Simulation summary

Within an optimally tuned hybrid (PBE-based, with a spin-orbit correction), Hf2GeO6 (I4_1/a) is found to have a theoretical lowest direct band gap minus fundamental band gap from the optimally tuned hybrid of 0.04 eV.